First-principles data

## Au2SnIn (space group Fm-3m)
RPA@r2SCAN results
remark: doubtful: it includes the strain energy of another functional's geometry
formation energy: -0.03 eV/atom

## FeRhCo4 (space group Amm2)
DFT-PBEsol results
remark: without LO-TO splitting
highest zone-center phonon: 261 cm-1

## In2GeF4 (space group I4/mmm)
rVV10 results
lowest optical phonon at the zone centre (negative if imaginary): -114.0 cm⁻¹

## TiAgAl5 (space group P4/mmm)
DFT-PBEsol results
resistivity at 300 K: 29.1 μΩ cm

## Ge3S2BrCl (space group Cm)
DD-RSH-CAM+SOC results
calculated band gap: 1.15 eV

## Ge3Bi2SeTe5 (space group R3m)
HSE03 results
calculated band gap: 0.00 eV

## SrZnSeO5 (space group C2/c), on the lattice of SrZnTeO5
PET-OMat-S (machine-learned potential) results
lowest optical phonon at the zone centre (negative if imaginary): -194.8 cm⁻¹

## Au4SiP (space group R-3m)
TM results
density of states within about 0.2 eV of the Fermi level: 0.388 states/eV per atom

## Y5InN6 (space group P2/m), +2.4% biaxial strain in the (010) plane, other dimensions held
DFT-PBEsol results
remark: without LO-TO splitting
highest zone-center phonon: 534 cm-1

## Pb6S2TeSe3 (space group Amm2)
evGW0@r2SCAN results
calculated band gap: 0.73 eV

## Au2GeS3 (space group Cmc21)
DFT-PBEsol results
electron effective mass: 0.38 m_e

## Ag3SeF (space group R3)
AK13 results
mean electronic relative permittivity: 5.951
long-wavelength refractive index (mean over directions): 2.439

## Be2CdZnSe4 (space group Amm2)
PET-MAD-S 1.6 (machine-learned potential) results
bulk modulus: 63 GPa

## BeMgCd2Te4 (space group P-42m), -1.6% biaxial strain in the (001) plane
TASK results
calculated band gap: 2.83 eV

## Ta2MoPd (space group P4/mmm)
DFT-HSE06 results
formation energy: -0.27 eV/atom

## Ba2Cu2HfS5 (space group C2/m)
HISS results
electron effective mass: 0.48 m_e

## NiSn (space group Pm-3m)
DFT-PBEsol results
remark: without LO-TO splitting
highest zone-center phonon: 130 cm-1

## MoSn2Se6 (space group C2/m)
DFT-r2SCAN results
remark: doubtful: it includes the strain energy of another functional's geometry
formation energy: -0.39 eV/atom

## ScCu2Ga3 (space group P6/mmm)
DFT-PBEsol results
bulk modulus: 110 GPa

## MnFe2Pb3 (space group Cmmm)
DFT-r2SCAN results
lowest optical phonon at the zone centre (negative if imaginary): 54.18 cm⁻¹

## Sc3Zn2Ga (space group P-3m1)
DFT-PBEsol results
bulk modulus: 85 GPa

## Pb5C4Ge (space group I-4m2), +0.5% biaxial strain in the (001) plane
DFT-PBEsol results
remark: without LO-TO splitting
highest zone-center phonon: 504 cm-1

## Sr4ZrPb3O12 (space group P-1), +0.8% biaxial strain in the (010) plane
DFT-PBEsol results
volume: 14.5 Å³/atom

## Ag4Al (space group Immm), at 5 GPa
DFT-r2SCAN results
lattice constant a: 2.878 Å
lattice constant b: 3.884 Å
lattice constant c: 14.42 Å
density: 9.446 g/cm³
mean distance to the nearest neighbour: 2.796 Å
shortest distance from Al to its first shell of neighbours: 2.785 Å